First-principles data

When Mn-substituted W(110) with 25% Mn in the first atomic layer is calculated with GGA-PBEsol (remark: the added element's arrangement is assumed), the Ed − EF (outermost-layer Mn atoms) is -0.40 eV and the Ed − EF (outermost-layer W atoms) is 0.00 eV.
When Mn-substituted Rh(111) with 25% Mn in the first atomic layer is calculated with GGA-PBEsol (remark: the added element's arrangement is assumed), the Ed − EF (outermost-layer Mn atoms) is -0.49 eV and the Ed − EF (outermost-layer Rh atoms) is -1.79 eV.